DD-r²SCANH predicts that LiCN (space group Pmmn, No. 59) has a calculated bandgap of 7.62 eV.

HSE06 predicts that MgHg3Te4 (space group P-4m2) has a calculated bandgap of 0.65 eV.

vdW-DF2 gives 4H-ZnS (space group P63mc, No. 186) (+5.4% shear, axes [0001] and [1-100]) a calculated bandgap of 1.48 eV. In the lab, unstrained ZnS (4H, P63mc) shows a band gap of 3.85 eV.

LAK gives PbSiP2 (space group P3m1, No. 156) ((0001) plane strained biaxially by -3%) a calculated bandgap of 0.20 eV.

HSE06 gives Ge5H10N2Te2 (space group C2/c) (at 6 GPa) a calculated bandgap of 2.70 eV.

HSE06 gives Bi2TaVO8 (space group P2/c, No. 13) a calculated bandgap of 3.79 eV.

PBEsol gives BaAl2ZrO6 (space group P21/c, No. 14) ((001) plane strained biaxially by -2.4%) a calculated bandgap of 3.80 eV.

HSE06 gives LiGe2 (space group R-3m, No. 166) a calculated bandgap of 0.00 eV.

BLYP+D3(BJ) gives Li4Sr4Bi3Sb (space group I4mm, No. 107) ([100] axis strained uniaxially by -0.75%) a calculated bandgap of 0.91 eV.

GW (G0W0 from r²SCAN) predicts that MgAg2GeTe4 (space group P1) has a calculated bandgap of 0.76 eV.

PBEsol gives Hf4PbC2Se (space group P-6m2, No. 187) a calculated bandgap of 0.00 eV.

B1WC gives LiCd2GaSe3S (space group Cm) (Cm order with 67% unlike pairs) a calculated bandgap of 2.37 eV.